Task: estimate the DFT-PBEsol result for PtSr3O4 in No. 139 (on the lattice of Ba3PtO4) (remark: without LO-TO splitting).
Answer: highest phonon wavenumber at q = 0 (without LO–TO splitting) 573 1/cm

Task: estimate the DFT-r2SCAN result for Pt2ZnGa2 in P-3m1.
Answer: minimum optical phonon frequency ω_min at the Γ point (imaginary modes negative) 83.87 1/cm